Computed values

DFT (r2SCAN) gives the (100) surface of Be2PN3 (Cmc21) (ending in Be over N) a Δz of surface Be (positive away from the slab center) of -0.23 Å.
r²SCAN+U predicts that the (100) facet of MoInO₄ (P2₁/c) (terminated by O over Mo) has a Δz of surface O (positive away from the slab center) of 0.68 Å.
r²SCAN+rVV10 gives the (001) surface of SrLaO (C2/m) (ending in LaO over Sr, Sr, LaO and LaO) a Δz of surface O (positive away from the slab center) of -0.01 Å and a Δz of surface La (positive away from the slab center) of -0.07 Å.
DFT (r2SCAN) gives the (100) facet of In₂CoSc₃ (P4/mmm) (terminated by a half-occupied layer of Sc over CoIn₂) a Δz of surface Sc (positive away from the slab center) of -0.25 Å.
r²SCAN+rVV10 predicts that the (001) surface of SrAg2SiSe4 (I222) (ending in Ag over 2 Se) has a Δz of surface Ag (positive away from the slab center) of -0.27 Å.
r²SCAN+rVV10 gives the (301) facet of tetragonal thallium monosulfide (I4/mcm) (terminated by S over 2 Tl) a Δz of surface S (positive away from the slab center) of 0.00 Å.
DFT (r2SCAN) predicts that the (111) surface of Co2VSi (Fm-3m) (ending in half a plane of Si over Co) has a Δz of surface Si (positive away from the slab center) of -0.26 Å.
r²SCAN+rVV10 predicts that the (131) surface of Sc3Bi2Te (C2/m) (ending in Sc3Bi2Te over Sc3Bi2Te) has a Δz of surface Bi (positive away from the slab center) of 0.25 Å, a Δz of surface Sc (positive away from the slab center) of -0.24 Å and a Δz of surface Te (positive away from the slab center) of 0.13 Å.
DFT (r2SCAN) gives the (010) facet of gallium(III) sulfide (Imm2) (terminated by GaS over S) a Δz of surface Ga (positive away from the slab center) of -0.21 Å and a Δz of surface S (positive away from the slab center) of 0.62 Å.
DFT (r2SCAN) predicts that the (0001) facet of TiHf₃N₄ (R3̄m) (terminated by a half-occupied layer of Hf over N, Hf and N) has a Δz of surface Hf (positive away from the slab center) of -0.19 Å.
DFT (r2SCAN) predicts that the (100) facet of beta-NaFeO2-type magnesium tin nitride (terminated by MgSnN₂ over MgSnN₂) has a Δz of surface Sn (positive away from the slab center) of -0.27 Å and a Δz of surface Mg (positive away from the slab center) of -0.16 Å.
DFT (r2SCAN) gives the (111) facet of C15 Cr₂Hf (terminated by a half-occupied layer of Cr over Hf) a Δz of surface Cr (positive away from the slab center) of 0.16 Å.
DFT (r2SCAN) predicts that the (010) facet of α-Ga₄GeO₈ (terminated by Ga₄GeO₈ over Ga₄GeO₈) has a Δz of surface Ga (positive away from the slab center) of -0.22 Å and a Δz of surface Ge (positive away from the slab center) of -0.37 Å.
DFT (r2SCAN) predicts that the (101) facet of Rh₂YSi₂ (I4/mmm) (terminated by a half-occupied layer of Y over Rh) has a Δz of surface Y (positive away from the slab center) of -0.26 Å.
DFT (r2SCAN) gives the (100) facet of NbNaO₂F₂ (P2₁/c) (terminated by F over Na) a Δz of surface F (positive away from the slab center) of -0.02 Å.
DFT (r2SCAN) predicts that the (010) facet of OsLa₂NaO₆ (P2₁/c) (terminated by O over O) has a Δz of surface O (positive away from the slab center) of -0.22 Å.
DFT (r2SCAN) gives the (101) facet of CaBe2Ge2-type Pd₂SrSb₂ (terminated by a half-occupied layer of Sr over a half-occupied layer of Sr and PdSb) a Δz of surface Sr (positive away from the slab center) of -0.34 Å.
DFT (r2SCAN) predicts that the (110) facet of Ag₃PdSc₄ (P4/mmm) (terminated by Ag3PdSc4 over Ag3PdSc4) has a Δz of surface Sc (positive away from the slab center) of 0.00 Å, a Δz of surface Pd (positive away from the slab center) of -0.30 Å and a Δz of surface Ag (positive away from the slab center) of -0.17 Å.
DFT (r2SCAN) predicts that the (100) facet of RuTaP (Pnma) (terminated by P over Ru) has a Δz of surface P (positive away from the slab center) of -0.23 Å.
DFT (r2SCAN) predicts that the (010) surface of Ba2PtZn3 (Fmmm) (ending in half a plane of BaZn2 over BaPtZn) has a Δz of surface Zn (positive away from the slab center) of -0.11 Å and a Δz of surface Ba (positive away from the slab center) of -0.16 Å.
DFT (r2SCAN) predicts that the (010) surface of LuNiO3 (P21/c) (ending in 2 O over Lu) has a Δz of surface O (positive away from the slab center) of -0.17 Å.
DFT (r2SCAN) gives the (001) surface of K(H2SO4)(HSO4) (P21/c) (ending in H over O (out of KO2), half a plane of S2O2, 2 O, H, O, H, O, O, S, KO (out of KO2) and H) a Δz of surface H (positive away from the slab center) of 0.11 Å.
DFT (r2SCAN) gives the (201̄) facet of Ti₂NiS₄ (C2/m) (terminated by S over Ti) a Δz of surface S (positive away from the slab center) of 0.07 Å.
r²SCAN+U predicts that the (0001) facet of IrMnSrO₆ (P312) (terminated by a half-occupied layer of Sr over 3 O) has a Δz of surface Sr (positive away from the slab center) of -0.46 Å.
DFT (r2SCAN) gives the (001) surface of Sr2InTaO6 (C2/m) (ending in half a plane of In over O) a Δz of surface In (positive away from the slab center) of -0.64 Å.
DFT (r2SCAN) predicts that the (001) facet of Nb₃As (P4₂/n) (terminated by Nb (out of NbAs) over As (out of NbAs) and 2 Nb) has a Δz of surface Nb (positive away from the slab center) of -0.37 Å.
r²SCAN+rVV10 predicts that the (10-1) surface of Sr5CaSe6 (C2/m) (ending in Sr5CaSe6 over Sr5CaSe6) has a Δz of surface Se (positive away from the slab center) of 0.02 Å, a Δz of surface Sr (positive away from the slab center) of -0.05 Å and a Δz of surface Ca (positive away from the slab center) of -0.17 Å.
DFT (r2SCAN) predicts that the (100) facet of Pt₆Ca₂B (Fm3̄m) (terminated by a half-occupied layer of Ca₂Pt₂ over Pt₄B) has a Δz of surface Pt (positive away from the slab center) of -0.37 Å and a Δz of surface Ca (positive away from the slab center) of -0.06 Å.
DFT (r2SCAN) predicts that the (021) facet of calcium pyrotantalate (C2/m) (terminated by O over O) has a Δz of surface O (positive away from the slab center) of -0.22 Å.
DFT (r2SCAN) predicts that the (110) facet of SnZn₂GeN₄ (Pmn2₁) (terminated by Sn over N) has a Δz of surface Sn (positive away from the slab center) of -0.19 Å.
r²SCAN+rVV10 predicts that the (101) facet of Bi₂ZnBa (I4/mmm) (terminated by a half-occupied layer of Bi over Bi and Zn) has a Δz of surface Bi (positive away from the slab center) of -0.02 Å.
r²SCAN+U gives the (100) facet of Al₄CoB₂O₁₀ (P2₁/c) (terminated by a half-occupied layer of Co over O) a Δz of surface Co (positive away from the slab center) of -0.14 Å.